Simulation summary

- germanium (100)-(2×1) surface, dimer dangling bonds each saturated by one H, reaction Ge-H* + SiH(NMe2)3 → Ge-SiH(NMe2)2* + HNMe2 (ligand exchange on a hydrogen-ended surface), 1.28 nm² cell: r2SCAN+rVV10 (remark: not checked against measurements) adsorption energy before reaction (negative if bound) -0.57 eV, E(separated products) − E(separated reactants) -0.06 eV, energy change from separated reactants to products still adsorbed on the surface 0.00 eV
- (101)-oriented alpha-cristobalite SiO$_2$ with a silanol number of 4.9 OH/nm2 (all single silanols), reaction O-Si(SiCl3)(OH)2* + H2O → O-Si(OH)3* + SiHCl3 (co-reactant's ligand exchange; following O-H* + Si2Cl6 → O-Si(SiCl3)Cl2* + HCl and then O-Si(SiCl3)Cl2* + H2O → O-Si(SiCl3)Cl(OH)* + HCl and then O-Si(SiCl3)Cl(OH)* + H2O → O-Si(SiCl3)(OH)2* + HCl; the grafted Si is bonded to one O of the surface; SiCl3 = trichlorosilyl), 1.63 nm² cell: HSE06-D3(BJ)//r2SCAN+rVV10 with a ωB97M-V cluster correction (remark: not checked against measurements) reactant adsorption energy (negative if bound) -0.77 eV, net energy change from isolated reactants to isolated products -1.01 eV, relative energy of the adsorbed product state before desorption (separated reactants = 0) -1.63 eV, energy change on desorption of the product molecule (adsorbed → gas) 0.62 eV
- Si(100)-(2×1), with one Cl on each dimer atom, etch step Cl2(g) → Cl (held as an anion, near the surface but with no covalent bond to it) + Cl (on the site's own Si and its neighbour Ge), with the surface's Si-Ge parted (the first reaction of Cl2 near the Si-Ge back bond of (*Ge)2(*GeCl)SiCl; Ge in place of three of the site's Si neighbours), 1.18 nm² cell: RPBE//r2SCAN+rVV10 (remark: not checked against measurements) reactant adsorption energy (negative if bound) 0.11 eV, energy of the product state with respect to the non-interacting reactants 0.88 eV
- β-Si$_3$N$_4$(0001) with F and NH coverages of 6.0 and 6.0 nm⁻², respectively, ligand transfer F* + SiCl3(CH3) → Cl* + SiFCl2(CH3), which hands Cl to a top Si atom (originally bonded to 3 N and 1 F), 1.50 nm² cell: ωB97M-V//r2SCAN+rVV10 with a CCSD(T) cluster correction (remark: not checked against measurements) adsorption energy before reaction (negative if bound) -0.44 eV, energy of reaction between the separated reactants and the separated products 0.11 eV, reaction energy with products still adsorbed, relative to the separated reactants -0.37 eV, energy of the desorbed gaseous product relative to its adsorbed state 0.49 eV